Within r²SCAN+rVV10, cubic ScPd<sub>3</sub>(111) deposited on SiO<sub>2</sub>(101) (I-42d) is found to have a shortest nearest-neighbor distance across the interface of 1.96 Å.
Within r²SCAN with hybrid band edges, an amorphous B<sub>0.6</sub>Ga<sub>0.4</sub>O<sub>1.5</sub>/ML MoS<sub>2</sub> gate stack (remark: a learned potential made the glass; this method failed its lab check) is found to have a conduction band offset (barrier for electrons) of 1.578 eV and a valence band offset (barrier for holes) of 3.681 eV.
amorphous Al0.6Hf0.4O1.7 on SiGe was studied in DFT-r2SCAN (remark: a learned potential made the glass; this method failed its lab check), where its ρ (insulator) equals 5.740 g cm⁻³ and its insulator's high-frequency relative permittivity ε<sub>∞</sub> equals 3.253.
Within r²SCAN+rVV10, C2/m Ni3Sn4(20-1) on I41/amd HfSiO4(100) is found to have a shortest nearest-neighbor distance across the interface of 1.99 Å and an interface dipole of -0.05 eV.
Within DFT-r2SCAN, Tl<sub>3</sub>In/amorphous HfO<sub>2</sub> (remark: a learned potential made the glass; this method failed a lab check: effective work function on HfO₂) is found to have a metal gate effective work function of 3.840 eV.
P21/m MoTe2(001) on I41md NbP(101) was studied in r²SCAN+rVV10, where its ideal work of separation equals 0.73 J/m^2, its shortest nearest-neighbor distance across the interface equals 2.75 Å and its CPD equals 0.24 eV.
orthorhombic LaYO<sub>3</sub>(100) on cubic PbS(110) was studied in r²SCAN+rVV10 with HSE06 band edges, where its valence band offset ΔE<sub>v</sub> (positive if lower in PbS) equals -2.54 eV.
Within r²SCAN+rVV10, cubic RuAl(110) deposited on half-Heusler LiAlSi(110) is found to have a shortest nearest-neighbor distance across the interface of 2.46 Å and an interface dipole of 1.07 eV.
Sr3Cd on amorphous Al2O3 was studied in DFT-r2SCAN (remark: a learned potential made the glass), where its work function of the metal surface exposed by separating the interface equals 2.563 eV.
Within DFT-r2SCAN, the InGaAs<sub>2</sub>(001)/TiGe<sub>2</sub> interface is found to have an interface energy of 0.92 J/m^2.
SrF<sub>2</sub>(110) (fluorite structure) covered by Sr(111) was studied in r²SCAN+rVV10 (remark: this method failed a lab check: a work of adhesion's change between two substrates), where its ideal work of separation equals 0.61 J/m^2 and its W<sub>ad</sub> (capped at 2γ_metal) equals 0.61 J/m^2.
2L-HfNBr (SG 59) was studied in r²SCAN+rVV10, where its W<sub>sep</sub> equals 0.228 J/m^2, its k<sub>s</sub> equals 16.3 GPa/nm and its z<sub>min</sub>(upper-layer nuclei) − z<sub>max</sub>(lower-layer nuclei) equals 2.786 Å.
Within DFT-r2SCAN, the BAs(001)/MgAu interface is found to have an interface energy of 0.53 J/m^2.
Au on GaP(001) was studied in DFT-r2SCAN, where its interface energy equals 0.66 J/m^2.
Within HSE06 + spin-orbit coupling, the junction between Hg<sub>0.4375</sub>Mg<sub>0.5625</sub>S<sub>0.4375</sub>Te<sub>0.5625</sub> and GaSb, (110) orientation, at the in-plane lattice constant of GaSb (remark: this method failed a lab check: barrier for electrons) is found to have a conduction band offset ΔE<sub>c</sub> (positive if lower in Hg<sub>0.4375</sub>Mg<sub>0.5625</sub>S<sub>0.4375</sub>Te<sub>0.5625</sub>) of 0.302 eV.
I4/mmm SrO2(001) on Fddd Sc2S3(001) was studied in r²SCAN+rVV10 with HSE06 band edges, where its valence band offset ΔE<sub>v</sub> (positive if lower in Sc<sub>2</sub>S<sub>3</sub>) equals -1.61 eV and its conduction band offset ΔE<sub>c</sub> (positive if lower in Sc<sub>2</sub>S<sub>3</sub>) equals 1.17 eV.
I41/amd ScVO4(101) on F-43m Li2AgSb(110) was studied in r²SCAN+rVV10, where its ideal work of separation equals 1.09 J/m^2, its shortest nearest-neighbor distance across the interface equals 1.83 Å and its interface dipole equals -0.47 eV.
Within DFT-r2SCAN, LaSi2 on InGaP2(001) is found to have an interface energy of -0.18 J/m^2.
zinc-blende ZnTe(110) on cubic CdSe(110) was studied in r²SCAN+rVV10 with HSE06 band edges, where its valence band offset ΔE<sub>v</sub> (positive if lower in CdSe) equals 0.82 eV. As measured, the interface of ZnTe with CdSe (zincblende) has a valence band offset of 0.64 eV (in size, film, type II alignment, x-ray photoelectron spectroscopy).
Within r²SCAN+rVV10, rhombohedral Ba<sub>2</sub>NF(10-14) deposited on cubic ScF<sub>3</sub>(100) is found to have an ideal work of separation of 1.88 J/m^2, a shortest nearest-neighbor distance across the interface of 2.04 Å and an interface dipole of -3.51 eV.
Within r²SCAN+rVV10, P42/mnm MgSb2O6(001) on Fm-3m ThO2(111) is found to have an ideal work of separation of 1.56 J/m^2, a shortest nearest-neighbor distance across the interface of 1.99 Å and an interface dipole of 1.18 eV.
MoSi2 on Si(110), with segregated Pd was studied in DFT-r2SCAN, where its interface energy equals 1.31 J/m^2.
tetragonal CuInSe<sub>2</sub>(101) on tetragonal CuAlSe<sub>2</sub>(101) was studied in r²SCAN+rVV10 with dielectric-dependent hybrid r²SCAN band edges (remark: not checked against measurements), where its valence band offset ΔE<sub>v</sub> (positive if lower in CuAlSe<sub>2</sub>) equals 0.34 eV and its conduction band offset ΔE<sub>c</sub> (positive if lower in CuAlSe<sub>2</sub>) equals -1.45 eV.
cubic SrTe(100) deposited on tetragonal ZnSiAs<sub>2</sub>(110) was studied in r²SCAN+rVV10, where its ideal work of separation equals 0.39 J/m^2, its shortest nearest-neighbor distance across the interface equals 2.72 Å and its interface dipole equals -1.41 eV.
Within r²SCAN+rVV10, tetragonal NbP(101) deposited on monoclinic AlNbO<sub>4</sub>(110) is found to have a shortest nearest-neighbor distance across the interface of 2.08 Å and an interface dipole of 0.30 eV.
Within r²SCAN+rVV10, ML SnO in contact with Ru(0001) is found to have an ideal work of separation (unrelaxed) of 1.989 J/m^2, an equilibrium interlayer distance d<sub>eq</sub> of 2.414 Å, a contact work function of 5.166 eV and a shift of the vacuum level caused by the 2D overlayer of -1.226 eV.
the junction between In<sub>0.25</sub>Al<sub>0.75</sub>P and GaP, (001) orientation, at the in-plane lattice constant of GaP was studied in HSE06 + spin-orbit coupling, where its conduction band offset ΔE<sub>c</sub> (positive if lower in In<sub>0.25</sub>Al<sub>0.75</sub>P) equals 0.490 eV, its valence band offset ΔE<sub>v</sub> (positive if lower in GaP) equals -0.289 eV, its computed band gap E<sub>g</sub> of In<sub>0.25</sub>Al<sub>0.75</sub>P equals 2.017 eV and its computed band gap E<sub>g</sub> of GaP equals 2.218 eV.
Zr-terminated Zr<sub>2</sub>SnC(0001) (211 MAX structure) covered by RuAl(110) was studied in r²SCAN+rVV10, where its ideal work of separation equals 4.52 J/m^2, its W<sub>ad</sub> (capped at 2γ_metal) equals 4.52 J/m^2, its wetting angle equals 48 degrees and its interlayer distance at the interface equals 2.45 Å.
Ti<sub>3</sub>Y/amorphous ZrO<sub>2</sub> was studied in DFT-r2SCAN (remark: a learned potential made the glass), where its work function of the metal surface exposed by separating the interface equals 3.217 eV and its work of separation W<sub>sep</sub> without relaxation equals 4.540 J/m^2.
La<sub>2</sub>O<sub>3</sub>(0001) (A-type sesquioxide structure) covered by Pd(001) was studied in r²SCAN+rVV10 with HSE06 band edges, where its n-SBH equals 2.67 eV.
Within r²SCAN+rVV10, hexagonal CuAlO<sub>2</sub>(10-10) deposited on cubic MgAl<sub>2</sub>O<sub>4</sub>(100) is found to have a shortest nearest-neighbor distance across the interface of 1.81 Å.
a film of cubic AuZn(110) on skutterudite IrAs<sub>3</sub>(110) was studied in r²SCAN+rVV10 with HSE06 band edges (remark: this method failed a lab check: a barrier's change between two metals on one substrate), where its n-SBH equals 1.06 eV and its p-SBH equals -0.33 eV.